Calculated properties

Formula, Method, Remark, Spin multiplicity of the ground state
gaseous Ni(NH2)2Cl2, ωB97M-V//ωB97X-V, "spin-contaminated; a species has a lower, rearranged form", 1